Computed values

HSE06 predicts that SrBiO$_2$Br (space group Cmcm) has a low-frequency dielectric constant of 14.0.

r2SCAN+rVV10 predicts that Be(N$_3$)Br (space group P2/c) has a low-frequency dielectric constant of 4.9.

r2SCAN predicts that Rb$_7$CaLu$_6$F$_{27}$ (space group Immm) has a low-frequency dielectric constant of 6.9.

r2SCAN gives sodium tetrachloroberyllate (Na$_2$BeCl$_4$) (space group Pmn2$_1$) a low-frequency dielectric constant of 4.8.

r2SCAN+rVV10 gives NaGeNbO$_5$ (space group P2$_1$/c) a low-frequency dielectric constant of 15.4.

r2SCAN predicts that CaGeTe2 (space group R-3m) has a low-frequency dielectric constant of 95.2.

r2SCAN+rVV10 gives Li$_2$ZnSe$_2$ (space group P2/m) a low-frequency dielectric constant of 17.4.

r2SCAN+rVV10 predicts that Re$_2$O$_5$(SO$_4$)$_2$ (space group Pbcm) has a low-frequency dielectric constant of 11.3.

r2SCAN+rVV10 predicts that molybdenum dibromide dioxide (MoO$_2$Br$_2$) (space group Cc) has a low-frequency dielectric constant of 7.4.

r2SCAN gives tantalum oxyphosphate (TaO(PO$_4$)) (space group Imm2) a low-frequency dielectric constant of 16.2.

PBEsol gives lithium hexafluorogallate (Li$_3$GaF$_6$) (space group R3) a low-frequency dielectric constant of 8.2.

r2SCAN+rVV10 predicts that Ga$_2$I$_3$ (space group R$\bar{3}$) has a low-frequency dielectric constant of 11.1.

r2SCAN gives thallium tetracyanoborate (TlBC$_4$N$_4$) (space group I4$_1$/a) a low-frequency dielectric constant of 7.0.

r2SCAN gives FeSiSe (space group Pmn21) a low-frequency dielectric constant of 33.0.

r2SCAN+rVV10 gives KNbB$_2$O$_6$ (space group Cm) a low-frequency dielectric constant of 13.2.

r2SCAN gives NaLiNb$_2$O$_6$ (space group R3) a low-frequency dielectric constant of 33.9.